## V2RuPt2 (C2/m)
r2SCAN results
plasma energy ħω_p: 3.07 eV
v_F,rms: 2.68 ×10⁵ m/s
electrical resistivity times electron MFP: 16.0 ×10⁻¹⁶ Ω m²
lowest Drude plasma frequency: 2.35 eV
ω_p,max: 3.43 eV
resistivity–mean free path product along the best axis: 12.6 ×10⁻¹⁶ Ω m²

## YCm3(PO4)4 (Cm)
r2SCAN results
ΔE_hull: 11 meV/atom
atomisation energy per atom: 6.28 eV/atom
crystal density: 6.59 g/cm³
total magnetic moment: 7 μB per formula unit
energy of formation including the spin-orbit interaction: -3.170 eV/atom

## niobium sesquioxide (C2/c)
r2SCAN results
EFG V_zz (Nb): 3.07 ×10²¹ V/m²
η_Q(Nb): 0.86
magnitude of the Nb quadrupole coupling constant: 23.8 MHz
highest NQR transition frequency for Nb: 3.71 MHz

## Sr2InUS6 (R3)
r²SCAN+rVV10 shifted to the HSE06 gap results
index of refraction at 589 nm for light polarized perpendicular to the c-axis: 2.59
n_c(589 nm): 2.57

## SrBi2O4 (R-3m)
r²SCAN+rVV10 results
nearest-neighbour Bi–O distance: 2.01 Å
nearest-neighbour Sr–O distance: 2.54 Å

## U2SbO2 (I4/mmm)
r2SCAN results
cell volume per atom: 19.5 Å³/atom

## CaAtF (P4/nmm)
r²SCAN+rVV10 results
electron DOS effective mass: 0.26 m0
effective density of states in the conduction band at 300 K: 3.4e+18 per cm³
energy difference between the first and second conduction bands: 0.11 eV
m_h*: 0.68 m0
density-of-states mass m_d* for holes: 6.1 m0
valence band effective density of states N_v at 300 K: 3.8e+20 per cm³

## LiMg2RuH7 (P63/mmc)
r2SCAN results
pressure derivative of the band gap: 15.0 meV/GPa
calculated volume deformation potential of the band gap a_V: -0.87 eV
calculated derivative of the smallest direct gap with respect to ln V: -0.87 eV
B: 58.1 GPa